Computed values

r²SCAN+rVV10 run on α-cristobalite SiO2(101) with 4.9 single silanols per nm², reaction O-SiH2(NHtBu)* + OH → O-SiH(NHtBu)* + H2O (hydrogen abstraction by a radical; following O-H* + SiH2(NHtBu)2 → O-SiH2(NHtBu)* + tBuNH2; the grafted Si is bonded to one O of the surface), 1.63 nm² cell (remark: not checked against measurements; no saddle was found) finished: barrier height relative to the starting point of the path = 0.00 eV, overall ΔE‡ including the desorption step (greatest rise from any state to any that follows it) = 0.17 eV
LDA run on monoclinic (P21/c) HfO2 with Al on 6.25% of the cation sites and H on 3.12% of the anion sites, stress-free, one quasi-random Hf30Al2O62H2 cell (remark: not checked against measurements) finished: shortest lattice parameter of the pseudocubic cell = 5.051 angstrom, bpc (apc ≤ bpc ≤ cpc) = 5.104 angstrom, longest pseudocubic axis = 5.203 angstrom
r²SCAN+rVV10 run on hydroxylated α-Al2O3(0001), with 15.3 bridging OH per nm², band of the antisymmetric C-H stretch of CH3 bonded to Si (6 modes per cell) at the reacting site before the step O-SiMe3* + AlMe3 → O-AlMe2* + SiMe4 (earlier: SiMe3(NMe2) binds at O-H and loses NMe2 as HNMe2), 1.4 nm² cell finished: mean bond length ⟨r⟩ of the stretching bonds = 1.095 angstrom, axial component of the bond's Cartesian interatomic force constant = 29.8 eV/Å²
LDA on r²SCAN+rVV10 geometries run on a free-standing (001) film of 6 cation layers cut from monoclinic (P21/c) Hf0.5Zr0.5O2, Hf and Zr in alternate planes, 2×1 cell, bare, doped with 2 Lu for Hf and 1 O vacancy per 53 Å² cell, dopants in the second cation layer at the face with the lower vacuum level before doping (remark: the same calculation in r2SCAN+rVV10 missed its lab check) finished: energy change on moving Lu from the film's middle to the site, negative if favorable = -0.096 eV per Lu
r2SCAN run on oxygen-vacancy–hydrogen complex near the interface of an amorphous HfO2 film on amorphous SiO2, d_int = 1.5 Å (in a-SiO2, from interface #1) (remark: one site in one model; a metastable level in HSE06; the defect moves or rebonds away from this site; includes a wider rearrangement of the stack; the same calculation in HSE06 missed its lab check) finished: E(0/-1) − EV, with EV of amorphous HfO2 = 2.64 eV
r²SCAN molecular dynamics run on ML WS2, one impact of a neutral 25 eV H atom, 0° incidence (along the surface normal), flight line 0.49 Å from S at the top and 1.42 Å from W 1.6 Å beneath the top, slab temperature 0 K, depth = distance below the highest host atom, negative if above (remark: the pseudopotentials make the closest collision's repulsion too low; one trajectory, not a mean) finished: kinetic energy of the projectile at t = 0.1 fs = 25.03 eV, kinetic energy of the projectile at t = 1 fs = 25.04 eV, kinetic energy of the projectile at t = 2 fs = 25.04 eV, kinetic energy of the projectile at t = 2.9 fs = 24.33 eV, kinetic energy of the projectile at t = 4.1 fs = 12.16 eV, kinetic energy of the projectile at t = 5.2 fs = 23.11 eV
rev-vdW-DF2//r²SCAN+rVV10 run on β-Si3N4(0001) (NH2: 6.0/nm², NH: 6.0/nm²), reaction N-AlEt2* + NH3 + NH3 → N-AlEt(NH2)* + C2H6 + NH3 (co-reactant's ligand exchange; following N-H* + AlEt3 → N-AlEt2* + C2H6; the grafted Al is bonded to one N and two NH2 of the surface), simulation cell of area 1.50 nm² (remark: r2SCAN+rVV10 missed its lab check on barriers; other bonds change too) finished: activation energy from the adsorbed state = 1.23 eV
LAK on r²SCAN geometries run on amorphous In-Ga-Zn oxide (In:Ga:Zn = 2:1:3), Zn atom (bonded to 5 O; 2.74 Å from the defect) at interstitial H (charge -1; as a hydroxyl; nearest metals Zn at 2.2 Å, In at 2.4 Å, In at 2.6 Å, Zn at 2.7 Å and Zn at 2.8 Å) (remark: such values missed their lab check; a learned potential made the glass; it may ionize in a larger cell; metals trap two of the electrons, and in HSE06 such forms are almost never as stable as charge +1) finished: ⁶⁷Zn quadrupolar coupling constant C_Q = 13.0 MHz
RPBE ΔSCF on r²SCAN+rVV10 geometries run on bare (0001)-oriented cobalt surface, C atom (bonded to H, 2 C and Ru; C-C 1.50 to 1.54 Å, C-Ru 2.15 Å; one of 2 alike) of intact adsorbed (benzene)(1,3-cyclohexadiene)ruthenium, adsorbed at an areal density of 1.19/nm² (remark: not checked against measurements; partly dissociated, with a bond stretched by over 18%) finished: core-level C 1s binding-energy shift (relative to C bonded to H, 2 C and Ru in gaseous Ru(C6H6)(chd), C-C 1.43 to 1.52 Å, C-Ru 2.16 Å, after adding the adsorbate-free surface's work function) = -0.50 eV
r²SCAN with HSE06 band edges run on cubic ordered Ga0.875Al0.125As (F-43m), Re_Ga, ordered compound, not a random alloy, Wyckoff site 4a, 4 × As at d_avg = 2.46 Å (remark: spin-orbit coupling matters here, and is left out; less sure for a partly filled d or f shell; a charge may not be stable) finished: (2+/+) level relative to the valence band maximum = 0.00 eV, (2+/+) level's depth below the conduction band minimum = 1.48 eV
ωB97M-V//r²SCAN+rVV10 run on fluorinated β-Ga2O3(010), with 11.6 F per nm², ligand transfer F* + SiF3Cl → Cl* + SiF4, which hands Cl to a top Ga atom (originally bonded to 3 F and 2 O), 1.37 nm² cell (remark: r2SCAN+rVV10 missed its lab check on barriers; a more strongly bound state lies off this path; includes a rearrangement after desorption; the barrier may be largely the molecule's release from another site; the surface is metastable, as it has a lower form) finished: Ea,overall (largest rise from any state to a later one, incl. desorption) = 0.48 eV
r2SCAN run on monoclinic HfO2 (P21/c), Sr on Hf's site next to interstitial Li, net spin 0 μB at charge +1 and 1 μB at charge 0 (remark: one charge is never the lowest (negative U); the carrier changes its orbital on the way; one vibration describes it poorly; the host also self-traps holes; from an extrapolated curve; such barriers missed their lab check, and real ones can be far lower) finished: nonradiative hole capture barrier in the Marcus approximation, charge state 0 before capture = 0.77 eV